Crystal & Space group & System & Method & Result \\
\hline
Al₂SbBi & I4̄2d & - & GGA-PBEsol & formation energy -0.01 eV/atom \\
InTi₅ & P6̄m2 & 10 GPa & optB88-vdW & density of states within about 0.2 eV of the Fermi level 0.990 states/eV per atom \\